DFT results

Li2UBr6 in P-31c, sheet, 1 layer | HSE06+D3(BJ) (remark: not the ground state) | mean electron effective mass: 5.08 electron masses
Al<sub>2</sub>S<sub>2</sub>Se in C2/m, 2D form, 2 layers | DFT (LDA) (remark: doubtful) | mean electron effective mass: 0.29 electron masses
aluminum niobate in C2/c | DFT-HSE06 (remark: doubtful) | mean electron effective mass: 4.18 electron masses
PbCdBr<sub>2</sub>I<sub>2</sub> in C2/m, 2D form, 3 layers | rVV10 | mean electron effective mass: 0.34 electron masses
Hf<sub>2</sub>SSe<sub>3</sub> in P2/m | HSE06+D3 | mean electron effective mass: 0.47 electron masses
HfTeHI in R3m | TASK | mean electron effective mass: 0.75 electron masses
NaLi<sub>7</sub>O<sub>8</sub> in Imm2 | DFT-r2SCAN (remark: doubtful) | mean electron effective mass: 2.00 electron masses
ZrTi2Sn2S10 in C2/m | r2SCAN+rVV10 | mean electron effective mass: 0.60 electron masses
InAl<sub>2</sub>P<sub>2</sub>As in Cm | LAK (remark: doubtful) | mean electron effective mass: 0.36 electron masses
SrCaSe<sub>3</sub>S in Aem2 | DFT-PBEsol | mean electron effective mass: 0.37 electron masses
Ga<sub>4</sub>PAs<sub>2</sub>Sb in I-4 | mTASK | mean electron effective mass: 0.08 electron masses
Sr2Zn3O5 in Immm | r2SCAN+D3(BJ) | mean electron effective mass: 0.33 electron masses
MgHgZn<sub>2</sub>Se<sub>4</sub> in I-42m | DFT-r2SCAN | mean electron effective mass: 0.13 electron masses
Al<sub>3</sub>GaSb<sub>4</sub>O<sub>16</sub> in C2 | DFT-r2SCAN | mean electron effective mass: 0.30 electron masses
AuBiTe<sub>3</sub> in Cmc2<sub>1</sub> | DFT-PBEsol (remark: doubtful: the gap is so narrow that the bands may be inverted) | mean electron effective mass: 0.22 electron masses
CsPdBr<sub>3</sub> in C2/m | mBEEF (remark: doubtful) | mean electron effective mass: 4.18 electron masses
KCuS in Pnma | HISS | mean electron effective mass: 0.59 electron masses
AuCuAl<sub>2</sub>Te<sub>4</sub> in C2 | DFT-PBEsol | mean electron effective mass: 0.08 electron masses
RbAgI2 in I-4m2 | r2SCAN-L | mean electron effective mass: 0.29 electron masses
HgSb<sub>2</sub>Se<sub>2</sub>Cl<sub>2</sub> in C2/m | DFT-PBEsol | mean electron effective mass: 0.15 electron masses
Ga<sub>2</sub>B<sub>3</sub>P<sub>5</sub> in Cm | DFT-r2SCAN (remark: doubtful) | mean electron effective mass: 0.34 electron masses
InAl5Sb5As in Pm | DFT-PBEsol | mean electron effective mass: 0.08 electron masses
NaAcPb2Se4 in I-4m2 | DFT-r2SCAN | mean electron effective mass: 0.28 electron masses
MgCd2SSe2 in P3m1 | r2SCAN-L | mean electron effective mass: 0.23 electron masses